ordered In0.5Ga0.5S0.25Te0.75 (space group P3m1, #156), lead substitutional on indium (Pb(In)) (next to 1 In and 3 Te), 1 in 8; r2SCAN+D3(BJ) (remark: doubtful: the moment doesn't fit the electron count, so bands are partly filled on this k-mesh); cell spin magnetic moment 0.772 μ_B; maximum spin magnetic moment on a single atom 0.131 μ_B
HgK2O2 (space group I4/mmm, #139), antimony substitutional on mercury (Sb(Hg)), 1 in 5; PBE+D3(BJ); cell spin magnetic moment 1 μ_B; maximum spin magnetic moment on a single atom 0.415 μ_B
Mn2TeSe (space group R-3m), neutral Se-on-Mn antisite, 28-atom cell; GGA-PBEsol (remark: doubtful: the moment doesn't fit the electron count, so bands are partly filled on this k-mesh); cell spin magnetic moment 1.695 μ_B; maximum spin magnetic moment on a single atom 3.805 μ_B
Ca4PBiO (space group I4mm, #107), neutral phosphorus-site vacancy (V(P)), 35-atom cell; vdW-DF-cx (remark: doubtful: a missing or small moment may come from starting with too little spin, or none); cell spin magnetic moment 0.000 μ_B; maximum spin magnetic moment on a single atom 0.000 μ_B
Suzuki-type MgLi6Cl8, neutral chlorine-site vacancy (V(Cl)) (6-fold site), 30-atom cell; GGA-PBE; cell spin magnetic moment 1 μ_B; maximum spin magnetic moment on a single atom 0.226 μ_B
PbGe2SiO8 (space group C2), N substituting for O (site 4 of 4), 12.5% N; GGA-PBE; cell spin magnetic moment 1 μ_B; maximum spin magnetic moment on a single atom 0.676 μ_B
Cr2CdSe4 (space group I41/amd, #141), iron substitutional on cadmium (Fe(Cd)), 1 in 4; GGA-PBEsol; cell spin magnetic moment 28 μ_B; maximum spin magnetic moment on a single atom 3.109 μ_B
InN (space group F-43m), neutral N interstitial, 32-atom cell; PW91 (remark: doubtful: the moment doesn't fit the electron count, so bands are partly filled on this k-mesh); cell spin magnetic moment 1.963 μ_B; maximum spin magnetic moment on a single atom 0.760 μ_B